formula & space group & system & theory & remark & result \\
\hline
AlFe$_2$Mo & I4/mmm & +2.25% biaxial strain in the (001) plane, other dimensions held & GGA-PBEsol & - & electronic density of states near the Fermi level (within about 0.4 eV) 0.690 states/eV per atom; largest atomic spin magnetic moment 1.198 Bohr magnetons; energy relative to the unstrained structure 17.31 meV per atom; mean in-plane stress σ$_∥$ (positive = tensile) 9.907 GPa \\
CrN & I4/mmm & +0.75% shear strain between [110] and [001] & DFT-LDA & doubtful & electronic density of states near the Fermi level (within about 0.4 eV) 0.784 states/eV per atom \\
Co$_9$Mg$_5$P$_7$ & P-6 & +2% uniaxial strain along [0001] & GGA-PBEsol & - & electronic density of states near the Fermi level (within about 0.4 eV) 0.644 states/eV per atom; energy relative to the unstrained structure 2.584 meV per atom; tension-positive uniaxial stress 3.349 GPa \\
Co$_6$Nb$_7$ & R-3m & +4.5% biaxial strain in the (0001) plane & RPBE & - & electronic density of states near the Fermi level (within about 0.4 eV) 1.156 states/eV per atom \\
GeSi$_5$C$_5$Sn & P3m1 & - & GGA-PBE & - & electronic density of states near the Fermi level (within about 0.4 eV) 0.122 states/eV per atom \\
HfSi$_2$C$_2$Sn & P3m1 & - & GGA-PBE & - & electronic density of states near the Fermi level (within about 0.4 eV) 0.318 states/eV per atom \\
In$_2$Ag$_9$Au & Cmmm & at 6 GPa & r2SCAN meta-GGA & - & electronic density of states near the Fermi level (within about 0.4 eV) 0.271 states/eV per atom \\
NdNiPdAl3 & P63/mmc & -0.5% biaxial strain in the (0001) plane & GGA-PBEsol & doubtful & electronic density of states near the Fermi level (within about 0.4 eV) 1.411 states/eV per atom; spin polarization near the Fermi level 59.16 %; energy relative to the unstrained structure -0.184 meV per atom \\
Co$_8$MoNbTa$_2$ & P3m1 & +2.4% biaxial strain in the (0001) plane & GGA-PBE & - & electronic density of states near the Fermi level (within about 0.4 eV) 1.497 states/eV per atom; spin polarization near the Fermi level -12.61 %; largest atomic spin magnetic moment 1.266 Bohr magnetons; energy relative to the unstrained structure 15.61 meV per atom; mean in-plane stress σ$_∥$ (positive = tensile) 8.636 GPa \\
Ti$_3$Hf$_4$N$_7$ & R-3m & +1.5% uniaxial strain along [0001] & r2SCAN meta-GGA & - & electronic density of states near the Fermi level (within about 0.4 eV) 0.350 states/eV per atom; energy relative to the unstrained structure 2.881 meV per atom; tension-positive uniaxial stress 5.588 GPa \\
Ti2TaVSi8 & C222 & - & GGA-PBEsol & - & electronic density of states near the Fermi level (within about 0.4 eV) 0.314 states/eV per atom \\
Fe$_3$Mo$_3$ZrSi$_6$ & Cmm2 & at 20 GPa & GGA-PBEsol & not the ground state & electronic density of states near the Fermi level (within about 0.4 eV) 0.673 states/eV per atom; spin polarization near the Fermi level -6.19 %; largest atomic spin magnetic moment 1.747 Bohr magnetons \\